We ran HSE06 on IrTe2 (iridium ditelluride) (space group C2/m) (r²SCAN geometry, b < c < a setting) and found that its mean Fermi velocity is 5.71 ×10⁵ m/s. When the gas-phase reaction CH3N(CH3)CHO → HN(CH3)2 + CO is calculated with rev-vdW-DF2//PBE0-D3(BJ) (remark: not checked against measurements), the reaction enthalpy at 298 K is 105.9 kJ/mol. When selenium-doped P6₃mc GaN with 2.08% substitution on the nitrogen sublattice (9.2×10²⁰ dopant atoms/cm³) (periodically repeated neutral dopants, lattice constants fixed at the undoped r2SCAN values, no SOC) is calculated with r²SCAN (remark: not checked against measurements), the number of free electrons per dopant is 1. We ran binary-encounter-Bethe (BEB) theory on Hartree-Fock orbitals with an ωB97M-V threshold on gaseous InCl2(NMe3) (name: dichloro(trimethylamine)indium) (remark: not checked against measurements) and found that its total electron-impact ionization cross section at 50 eV is 18.8 Å², its total electron-impact ionization cross section at 70 eV is 20.0 Å², its total electron-impact ionization cross section at 100 eV is 19.5 Å², its total electron-impact ionization cross section at 200 eV is 15.6 Å², its total electron-impact ionization cross section at 500 eV is 9.27 Å² and its total electron-impact ionization cross section at 1000 eV is 5.66 Å². When a shorted capacitor of polar (Pca21) Hf0.5Zr0.5O2 (111) between Cr(111) electrodes (6 cation planes thick, ordered alloy, bcc Cr strained to fit the film, abrupt single-domain model, polarization counted from cubic fluorite, planes counted from the interface that the polarization points away from) is calculated with r2SCAN+rVV10 (remark: not checked against measurements; the electrode is strained by up to 6.0%), the density of states at the Fermi level in cation plane 1 is 0.080 per eV per cation, the density of states at the Fermi level in cation plane 2 is 0.0045 per eV per cation, the density of states at the Fermi level in cation plane 3 is 0.00025 per eV per cation, the density of states at the Fermi level in cation plane 4 is 0.00036 per eV per cation, the density of states at the Fermi level in cation plane 5 is 0.0054 per eV per cation and the density of states at the Fermi level in cation plane 6 is 0.12 per eV per cation. We ran B2GP-PLYP-D3(BJ)//ωB97X-D3(BJ) on the Cl⁻ + ScCl(SH)⁺ ion-pair channel of gas-phase ScCl2(SH) under electron impact (remark: not checked against measurements) and found that its thermochemical threshold energy at 0 K is 8.60 eV. When the reaction Si(O)H⁺(g, rearranged) → SiH⁺(g) + O(g) is calculated with ωB97M-V//ωB97X-D3(BJ) (remark: not checked against measurements), the dissociation energy at 0 K is 7.69 eV. We ran r²SCAN on an O atom (neighbours Zn at 1.96 Å (which has 4 O), Zn at 1.99 Å (4 O), Zn at 2.04 Å (4 O), Zn at 2.07 Å (4 O); 2.34 Å from the defect) at interstitial H (charge 0; as H on metal; nearest metals Zn at 1.7 Å, Zn at 2.0 Å, Zn at 2.5 Å, In at 2.6 Å and Zn at 3.0 Å) in amorphous In-Ga-Zn oxide (In:Ga:Zn = 5:1:6) (remark: a learned potential made the glass; the structure isn't a minimum in HSE06; this form is never the stable one in HSE06) and found that its isotropic ¹⁷O hyperfine coupling is -39.0 MHz, its principal ¹⁷O hyperfine value (smallest in size) is -7.0 MHz, its principal ¹⁷O hyperfine value (middle in size) is -8.0 MHz and its principal ¹⁷O hyperfine value (largest in size) is -102 MHz.